First-principles data

We ran ωB97M-V//r2SCAN+rVV10 on HF* on bixbyite Y$_{2}$O$_{3}$(111) fluorinated with 3.1 bridging F per nm² (coverage 0.52 per nm², reacted: split into F (on Y) and H (on O), 1 F-H bond opened) (remark: not checked against measurements; other products may be lower) and found that its energy change on reactive adsorption of the gas-phase molecule (negative if exothermic) is -2.41 eV. We ran HSE06 on r2SCAN geometries on an O atom (bonded to 1 In and 2 Zn; 2.69 Å from the defect) at interstitial H (charge -1; as a hydroxyl; nearest metals Zn at 2.3 Å, Zn at 2.6 Å, Zn at 2.6 Å, Zn at 2.6 Å and Zn at 2.7 Å) in amorphous In-Zn oxide (In:Zn = 1:2) (remark: such values missed their lab check; a learned potential made the glass; it may ionize in a larger cell; metals trap two of the electrons, and in HSE06 such forms are almost never as stable as charge +1) and found that its C_Q (e²qQ/h) of ¹⁷O is 3.87 MHz. When an O atom (bonded to 1 In, 1 Ga and 2 Zn; 2.49 Å from the defect) at interstitial H (charge +1; as a hydroxyl; nearest metals Ga at 2.4 Å, Zn at 2.5 Å, Zn at 2.7 Å, Zn at 2.8 Å and Ga at 3.0 Å) in a-InGaZnO$_{4}$ is calculated with LAK on r2SCAN geometries (remark: such values missed their lab check; a learned potential made the glass), the C_Q (e²qQ/h) of ¹⁷O is -2.95 MHz. When an isolated pair of neutral N and Cu atoms (lowest electronic state found, classical scattering by the repulsive part of the potential, by centre-of-mass energy) is calculated with scalar-relativistic ωB97M-V (remark: not checked against measurements), the momentum-transfer cross section at 100 eV is 2.01 Å², the momentum-transfer cross section at 300 eV is 1.14 Å², the momentum-transfer cross section at 1000 eV is 0.567 Å² and the momentum-transfer cross section at 3000 eV is 0.243 Å². When the reaction Si-Si + H2O → Si-OH + H-Si of one molecule with one Si-Si bond in amorphous SiOₓ with x = 1.5 (modelled as Si44O66) (at one 2.42 Å bond picked for a low transition state and for a low product, with the attacked Si bonded to 2 O and 2 Si, and the leaving Si to 2 O and 2 Si at angles of 102°, 111° and 117° to the bond) is calculated with r2SCAN on r2SCAN+rVV10 geometries (remark: not checked against measurements; the glass is a bond-switching model), the pre-reaction complex (PRC) formation energy from the free gas molecule and the empty glass host is -0.17 eV. We ran r2SCAN on r2SCAN+rVV10 geometries on a C atom (bonded to 3 H and Si, and to Ta of the surface) of intact adsorbed SiMe2(NMe2)2 on TaN(100) (cubic, clean, distorted) (areal coverage of 0.65 per square nanometer) (remark: the thin slab distorts; the surface is metastable, as it has a lower form; partly dissociated, with a bond stretched by over 18%) and found that its net Bader charge of the carbon atom in the ground state is -0.72 e, its final-state Bader charge of C, including the core-hole charge is -1.42 e and its screening electrons gained by the adsorbate with the core hole (Bader count, which overstates charge transfer) is 0.45. We ran ωB97M-V//ωB97X-D3(BJ) on the entrance-channel complex for gas-phase formation of WO(SiCl$_{2}$F)F$_{3}$ from WOF$_{4}$ and SiCl$_{2}$ by insertion (S = 0) (remark: not checked against measurements) and found that its ΔH_298 with respect to the isolated reactants is -41.0 kJ/mol. When Hf on Ta's site in ferroelectric LiTaO3 (space group R3c) is calculated with HSE06 hybrid DFT (remark: spin-orbit coupling matters here, and is left out; less sure for a partly filled d or f shell; the host's gap is unsure), the charge-state transition level (+3/−1) referenced to the VBM is 1.09 eV and the charge-state transition level (+3/−1) under the CBM is 4.40 eV. We ran r2SCAN meta-GGA on As$_{\mathrm{i}}$ diffusion in cubic indium oxide (path: the lowest for long-range travel, charge +3) (remark: a rival form or path lies close; not checked against measurements) and found that its volume of migration, defined as +∂E$_{m}$/∂p is 4.0 Å³, its strain derivative of the migration barrier for biaxial strain in the (001) plane (tensile positive), minimum over orientations is -58 meV/%, its maximum ∂E$_{m}$/∂ε$_{biax}$ over orientations, (001) plane, tensile strain positive is -25 meV/%, its minimum strain derivative of the migration barrier over orientations, uniaxial stress along [110] (tensile strain positive) is -66 meV/% and its maximum strain derivative of the migration barrier over orientations, uniaxial stress along [110] (tensile strain positive) is 49 meV/%. We ran r2SCAN+rVV10 + spin-orbit coupling on a single S atom adsorbed on a suspended 2H-MoTe$_{2}$ monolayer (remark: such values missed their lab check) and found that its charge-state transition level (0/−1) referenced to the VBM is 1.25 eV, its charge-state transition level (0/−1) under the CBM is -0.21 eV and its vacuum-aligned ε(0/-1) is -3.70 eV. We ran harmonic transition-state theory on RPBE//rev-vdW-DF2 on the reaction SiHCl2* → SiCl2* + H* on Ni(111) (remark: the saddle is mainly another motion than the bond's breaking) and found that its log10 of the forward rate constant in s⁻¹ at 200 °C is 13.0, its log10 of the forward rate constant in s⁻¹ at 300 °C is 13.0, its log10 of the forward rate constant in s⁻¹ at 400 °C is 13.0 and its log10 of the backward rate constant in site⁻¹ s⁻¹ at 300 °C and unit coverages is 6.5. When the Si-terminated MoSi$_{2}$(10-11) slab (hexagonal bulk structure) with CH$_{3}$NH$_{2}$ adsorbed is calculated with rev-vdW-DF2 (remark: this method missed its lab check on binding energies), the harmonic Gibbs free energy of adsorption at 10 Pa and 200 °C is 0.02 eV, the harmonic Gibbs free energy of adsorption at 10 Pa and 300 °C is 0.27 eV and the harmonic Gibbs free energy of adsorption at 10 Pa and 400 °C is 0.52 eV. When a substrate-free ZrO$_{2}$ film with a thickness of 8 cation layers, cut parallel to the (101) plane of the polar Pca21 crystal (c-axis polarization, 37 Å² cell, 4 H$_{2}$O added to each surface, 1 H⁺ relocated from the positively poled to the negatively poled surface) is calculated with r2SCAN+rVV10 (remark: not checked against measurements), the relative change in interlayer spacing from the bulk value for cation layers 1 and 2 (layer 1 at the positive face of the polarisation) is -1.3 %, the relative change in interlayer spacing from the bulk value for cation layers 2 and 3 (layer 1 at the positive face of the polarisation) is 0.2 %, the relative change in interlayer spacing from the bulk value for cation layers 3 and 4 (layer 1 at the positive face of the polarisation) is -0.1 %, the relative change in interlayer spacing from the bulk value for cation layers 4 and 5 (layer 1 at the positive face of the polarisation) is 0.2 %, the relative change in interlayer spacing from the bulk value for cation layers 5 and 6 (layer 1 at the positive face of the polarisation) is 0.1 % and the relative change in interlayer spacing from the bulk value for cation layers 6 and 7 (layer 1 at the positive face of the polarisation) is -0.1 %. We ran DFT (PBEsol) on Zn6/W(110) (lowest-energy structure found, unreacted with the surface) (remark: the same calculation in r2SCAN+rVV10 missed its lab check; a larger cell may hold a lower, longer shape) and found that its energy per atom to break the cluster up completely into isolated adatoms on the surface is 0.25 eV, its energy cost of splitting off one atom as an isolated adatom is 0.39 eV, its per-atom energy with the bulk metal as zero is -0.50 eV, its cluster binding energy per atom with respect to atoms in vacuum (> 0 if bound) is 2.08 eV, its dissociation energy into adsorbed 4-atom and 2-atom clusters is 0.56 eV and its dissociation energy into adsorbed 3-atom and 3-atom clusters is 0.62 eV. We ran DFT-LDA on GaN (wurtzite), La content 33.3% of cation sites (film orientation (0001), 0% biaxial strain, Ga$_{32}$La$_{16}$N$_{48}$ simulation cell, one quasi-random structure) (remark: the same calculation in HSE06 missed its lab check) and found that its computed band gap (counting any defect levels) is 1.20 eV. We ran CCSD(T)//ωB97X-D3(BJ) on the gas-phase ion-pair formation e⁻ + B(CO) → B⁻ + CO⁺ + e⁻ (remark: not checked against measurements) and found that its thermochemical onset at 0 K is 14.49 eV. We ran r2SCAN + Boltzmann transport with a constant relaxation time on LiNi$_{2}$Si (space group Fm-3m) (crystal structure from r2SCAN) (remark: this method missed its lab check on Hall coefficients for a constant mean free path) and found that its low-field Hall coefficient R$_{0}$ at T = 295 K is 0.429 ×10⁻¹⁰ m³/C. When an In atom (bonded to 6 O; to 5 O without the defect; 2.96 Å from the defect) at interstitial H (charge -1; as a hydroxyl; nearest metals In at 2.6 Å, In at 2.7 Å, In at 3.0 Å, In at 3.0 Å and In at 3.1 Å) in amorphous indium gallium zinc oxide with an atomic ratio of In:Ga:Zn = 3:1:2 is calculated with r2SCAN meta-GGA (remark: not checked against measurements; a learned potential made the glass; the structure isn't a minimum in HSE06; it may ionize in a larger cell; metals trap two of the electrons, and in HSE06 such forms are almost never as stable as charge +1; includes a lasting rearrangement of the glass; without the cell's charged background, about 0.2 eV higher per unit of positive charge; with the core hole its sign may differ), the initial-state In 1s core-level binding energy shift relative to the In average in the defect-free film is -0.09 eV and the initial-state ΔBE(In 1s) vs. the same atom without the defect is 0.05 eV. We ran r2SCAN+rVV10//rev-vdW-DF2 on the reaction Mo((CH3)3CN)2(N(CH3)2)2* → Mo((CH3)3CN)2(N(CH3)2)* + N(CH3)2* on Mo(110) precovered with 24.0 B per nm² (supercell area of 1.75 nm²) (remark: the same calculation in rev-vdW-DF2 missed its lab check on clean surfaces' barriers; the search may have missed a lower arrangement of the layer) and found that its energy barrier for the surface reaction from the adsorbed initial state is 0.50 eV and its E$_{TS}$ relative to the gas-phase reactant is -3.60 eV. We ran r2SCAN+rVV10 on rescaled PBEsol geometries on the (2 2 -1) surface of WSi2 (C11b structure, unreconstructed, vicinal to (110), second lowest-energy edge termination in PBEsol at midway chemical potentials, whose least coordinated atom is Si with 5 neighbours, stoichiometric) (remark: not checked against measurements) and found that its γ$_{surf}$ is 2.81 J/m2. When a Ga atom (bonded to 4 O at 1.85 to 1.87 Å) in amorphous Ga-Zn oxide (Ga:Zn = 2:1) (defect-free, quenched sample 2) is calculated with LAK on r2SCAN geometries (remark: such values missed their lab check; a learned potential made the glass), the C_Q(⁷¹Ga) is 12.7 MHz. When C on O's site in a stack of amorphous HfO2 and amorphous SiO2 between TiN(001) electrodes with 1.7 more O per nm² (2.1 Å from the electrode's outer plane at interface 1 (with the amorphous HfO2), at a site bonded to 2 Hf + 1 Ti, 8.6×10¹³ per cm²) is calculated with r2SCAN meta-GGA (remark: one site in one model), the defect-to-electrode electron transfer (Bader charge analysis) is -0.60, the shortest bond distance from the C atom, to a neighboring Ti is 1.87 Å and the q$_{B}$(C), the net Bader charge is -1.63 e. We ran harmonic transition-state theory on RPBE//rev-vdW-DF2 on the reaction AlHCl2* → AlHCl* + Cl* on Al-terminated RuAl(100) and found that its log10 of the forward rate constant in s⁻¹ at 200 °C is 6.3, its log10 of the forward rate constant in s⁻¹ at 300 °C is 7.5, its log10 of the forward rate constant in s⁻¹ at 400 °C is 8.3, its log10 of the backward rate constant in site⁻¹ s⁻¹ at 300 °C and unit coverages is 9.2 and its log10 of the reaction probability per gas-surface collision at 300 °C is 0.0. When a Mg–O defect pair (Mg$_{\mathrm{Si}}$–O$_{\mathrm{N}}$) in beta-silicon nitride (space group P6$_{3}$/m) (defect charge -1, at the N position coordinated by 3 silicon atoms at 1.73 Å) is calculated with r2SCAN meta-GGA (remark: such values missed their lab check), the defect-induced change in the 2p binding energy of one silicon atom 2.2 Å from the center of the defect (initial-state model, relative to the perfect crystal) is 0.17 eV, the defect-induced change in the 2p binding energy of one silicon atom 2.3 Å from the center of the defect (initial-state model, relative to the perfect crystal) is 0.14 eV, the average initial-state N 1s core-level shift (CLS, binding-energy scale) from pristine bulk for 2 atoms in the shell 2.4 Å from the defect center, lower in value of the shell's 2 environments is -2.17 eV, the initial-state chemical shift of the nitrogen 1s binding energy, referenced to the perfect lattice, for the atom with the higher value of 2 distinct kinds lying 2.4 Å from the centre of the defect is -2.02 eV, the defect-induced change in the 1s binding energy of one nitrogen atom 2.7 Å from the center of the defect (initial-state model, relative to the perfect crystal) is -0.08 eV and the initial-state N 1s core-level shift (CLS) in binding energy vs. pristine bulk, mean over 2 atoms 3.0 Å from the defect centre is -0.36 eV. When polar orthorhombic (Pca21) ZrO$_{2}$ with Sc on 6.25% of the cation sites and F on 3.12% of the anion sites (cell and ions relaxed to zero stress, single Zr$_{30}$Sc$_{2}$O$_{62}$F$_{2}$ SQS cell) is calculated with r2SCAN meta-GGA, the ⟨ε^S⟩, static relative permittivity is 24.9, the ε$_{11}$^S (static, a = long axis) is 21.3, the κ along b (static, fixed strain) is 26.6 and the ε$_{c}$ at fixed strain (static, polar axis) is 26.9. We ran DFT (PBEsol) on the bcc W(110) / 7 atomic planes of N-terminated rock-salt TiN(111) / hcp Ru(0001) junction (listed from the bottom up, matched at 10:9:12 surface cells, strained by up to 3.1%, each crystal's close-packed rows turned from the last one's by 0° then 29°) (remark: the same calculation in r2SCAN missed its lab check; an idealized interface) and found that its W$_{ad}$ of the W(bottom)/TiN interface is 5.16 J/m2 and its adhesion strength as work of adhesion, TiN to overlying Ru is 3.32 J/m2. We ran scalar-relativistic Hartree-Fock on an isolated pair of neutral H and Y atoms (lowest electronic state found, head-on collision, by centre-of-mass energy) (remark: not checked against measurements) and found that its distance of closest approach at 1000 eV is 0.1793 Å and its distance of closest approach at 3000 eV is 0.0947 Å. When one Ni atom on free-standing graphene with a six-atom hole (one ring) (where it lands) is calculated with r2SCAN+rVV10, the Bader charge of Ni is 0.63 e, the Hirshfeld-partitioned spin magnetization on Ni is 0.04 μ_B, the net spin magnetization is 1 μ_B and the nearest-neighbor Ni–C distance is 1.78 Å. When gaseous InH3(C2H4)⁻ (doublet, anion of: (ethylene)trihydridoindium) is calculated with ωB97X-D3(BJ), the length of the shortest bond between central In and ligand H is 1.777 Å, the longest center-to-ligand In–H distance is 1.787 Å, the length of the shortest bond between central In and ligand C is 2.280 Å, the longest center-to-ligand In–C distance is 3.079 Å, the smallest C2H4-In-H angle is 100 degrees and the largest C2H4-In-H angle is 122 degrees. We ran transition-state theory on r2SCAN+rVV10 (no better than guessing on published processes) on the initial uptake of bis(cyclopentadienyl)dihydridomolybdenum with no inhibitor on amorphous Si3N4 with 4.3 NH2 and 4.3 NH per nm² versus amorphous SiO2 with 4.1 OH per nm² (precursor at 10 Pa) (remark: this method missed its lab check on sticking probabilities; first steps on ideal surfaces, not a film's selectivity; one patch of a glass that a learned potential made; the slab has a lower form; this approach missed its lab check on selectivity; uptake on SiO2 may be too high) and found that its orders of magnitude by which the uptake rate on Si$_{3}$N$_{4}$ exceeds that on SiO$_{2}$ at 350 °C is -10.1. When the gas-phase reaction SbH2Ph → SbH2 + Ph is calculated with a collision-limit estimate on ωB97M-V//PBE0-D3(BJ) (remark: not checked against measurements), the common logarithm of an upper bound on the high-pressure-limit rate constant in s⁻¹ at 200 °C is -12.8, the common logarithm of an upper bound on the high-pressure-limit rate constant in s⁻¹ at 300 °C is -7.5 and the common logarithm of an upper bound on the high-pressure-limit rate constant in s⁻¹ at 400 °C is -3.8. When the band of the O-H stretch of OH bonded to Si (3 modes per cell) at the reacting site before the step O-H* + HfCl4 → O-HfCl3* + HCl on dimerized Si(100)-(2×1) slab with one Si–OH and one Si–H bond per dimer (all Si–OH on the same side of the row) (1.2 nm² surface cell) is calculated with r2SCAN+rVV10, the mean bond length ⟨r⟩ of the stretching bonds is 0.963 Å and the longitudinal Cartesian force constant between the bonded atoms is 49.2 eV/Å².